rhombohedral Bi<sub>3</sub>AsSe<sub>3</sub> (R3m, rhombohedral) by GW (G₀W₀@PBE) => computed VBM–CBM gap 1.70 eV
tetragonal VBiPb<sub>2</sub>O<sub>6</sub> (P4/mmm, tetragonal) by TPSS (remark: not the ground state) => computed VBM–CBM gap 0.00 eV
YSc2In2N5 (Cm) by r2SCAN+rVV10 => computed VBM–CBM gap 1.61 eV
GaAl2P3 (P3m1) by HSE06@PBE => computed VBM–CBM gap 2.26 eV
monoclinic ordered Sn<sub>0.75</sub>Ge<sub>0.25</sub>O<sub>2</sub> (P2, monoclinic) by DFT (LDA) => computed VBM–CBM gap 1.20 eV
FeTa2O6 (P42/mnm), no spin by DFT-PBEsol => computed VBM–CBM gap 0.00 eV
2H-ZnSe by revPBE => computed VBM–CBM gap 1.51 eV; vs observed: band gap = 2.79 eV (wurtzite, 0 K)
tetragonal HfO<sub>2</sub>, at 3 GPa by GW (G₀W₀@PBE) => computed VBM–CBM gap 6.34 eV; vs observed: HfO2 (monoclinic, P21/c) at ambient pressure: band gap = 6.0 eV (approximate)
cubic Na<sub>3</sub>SbSe<sub>4</sub> by GW (G₀W₀@PBE) => computed VBM–CBM gap 2.09 eV
orthorhombic AgSbF<sub>4</sub> (Cmmm, orthorhombic) by DFT-r2SCAN => computed VBM–CBM gap 1.56 eV
defect chalcopyrite Ga<sub>2</sub>ZnS<sub>4</sub>, -0.5% uniaxial strain along [100] by HSE06@PBE => computed VBM–CBM gap 3.46 eV
tetragonal K<sub>2</sub>SbNbO<sub>6</sub> (P4/mmm, tetragonal) by HSEsol => computed VBM–CBM gap 1.94 eV
monoclinic AlBN<sub>2</sub> (Pm, monoclinic) by mBJ => computed VBM–CBM gap 2.49 eV
monoclinic CuAu<sub>2</sub>Co (C2/m, monoclinic), at 3 GPa by DFT-PBEsol => computed VBM–CBM gap 0.00 eV
zinc-blende CdSe (F-43m, cubic) by GW (G₀W₀@PBE) => computed VBM–CBM gap 1.26 eV; vs observed: band gap = 1.7 eV (sphalerite, 300 K, direct)
MoSe<sub>2</sub>, free-standing 2D crystal by HSE06@PBE => computed VBM–CBM gap 1.98 eV
cubic ordered Al<sub>0.75</sub>Ga<sub>0.25</sub>As (P-43m, cubic), -1.5% biaxial strain in the (111) plane by GW (G₀W₀@PBEsol) => computed VBM–CBM gap 1.73 eV; vs observed: unstrained Al0.75Ga0.25As (alloy, F-43m): band gap = 2.0 eV (300 K, indirect, Schottky barrier photoresponse)
trigonal InBNP (P3m1, trigonal), -2.4% biaxial strain in the (0001) plane, other dimensions held by DFT-HSE06 => computed VBM–CBM gap 0.69 eV
PbZnTe2 (P3m1) by DFT-HSE06 => computed VBM–CBM gap 0.91 eV
ilmenite NaBiO3 (R-3) by HSE06@PBE => computed VBM–CBM gap 2.62 eV; vs observed: band gap = 2.53 eV
rhombohedral ZnS (R3m, rhombohedral) by mBJ => computed VBM–CBM gap 3.83 eV; vs observed: ZnS (sphalerite, F-43m): band gap = 3.6 eV
corundum-type In2O3 (R-3c) by DFT-HSE06 => computed VBM–CBM gap 2.71 eV; vs observed: band gap = 3.0 eV (corundum type, approximate)
monoclinic Ga<sub>2</sub>InBN<sub>4</sub> (Cm, monoclinic) by DFT-r2SCAN => computed VBM–CBM gap 1.44 eV
trigonal Be<sub>3</sub>HgS<sub>4</sub> (P3m1, trigonal) by GLLB-SC => computed VBM–CBM gap 2.00 eV
NaPF6 (Fm-3m) by DFT-PBEsol => computed VBM–CBM gap 7.18 eV
trigonal LuYO<sub>3</sub> (P3m1, trigonal), +2.4% uniaxial strain along [0001], other dimensions held by HSE06@PBE => computed VBM–CBM gap 6.07 eV
orthorhombic Pd<sub>3</sub>Na<sub>2</sub>Se<sub>4</sub> (Fddd, orthorhombic) by PBEsol0 => computed VBM–CBM gap 1.75 eV
cubic Hf<sub>3</sub>GeO<sub>8</sub> (P-43m, cubic), +1% biaxial strain in the (111) plane by HSE06@PBE => computed VBM–CBM gap 6.17 eV
orthorhombic GeSnO<sub>3</sub> (Amm2, orthorhombic) by DFT (LDA) => computed VBM–CBM gap 0.88 eV
greenockite (CdS) by PBE+D3(BJ)+SOC => computed VBM–CBM gap 1.15 eV; vs observed: band gap = 2.4 eV (295 K)
GeSb2STe3, sheet, +3% uniaxial strain in its plane, at right angles to a shortest lattice vector by HSE03 => computed VBM–CBM gap 0.43 eV
orthorhombic BiSbO<sub>4</sub> (Cmmm, orthorhombic), at 12 GPa by DFT-PBEsol => computed VBM–CBM gap 0.77 eV